Calculated properties

HISS predicts that a Ge dangling bond (backed by two Ge and one O) with added O near the interface of GeO2 on Ge(001) (0.8 Å on the germanium side of interface no. 1) (remark: one site in one model; a lower structure may be missing; the passivant also bonds to other atoms; includes a wider rearrangement of the stack; its depth differs with its charge; the same calculation in HSE06 missed its lab check) has a transition level above valence band of Ge (+1/-1) of 0.33 eV.